First-principles data

α-GaN, pair made of a substitutional phosphorus impurity at the nitrogen site and interstitial nitrogen, charge -1, C1 symmetry, local vibrational mode: the 2nd highest of 3 found about its light atoms, in a phonon gap; r2SCAN meta-GGA (remark: its lab check passed, but had no case like this); harmonic wavenumber shift Δν for ¹⁵N-for-¹⁴N substitution at the defect's nitrogen atom: -7.1 1/cm
ferroelectric orthorhombic HfO2, pair made of a substitutional carbon impurity at the oxygen site and an oxygen vacancy, charge -2, at a 4-fold site of O, C1 symmetry, local vibrational mode: the only one; r2SCAN meta-GGA (remark: its lab check passed, but had no case like this; may lie within the host's longitudinal optical band); Δω_harm (¹²C→¹³C at defect C): -25.0 1/cm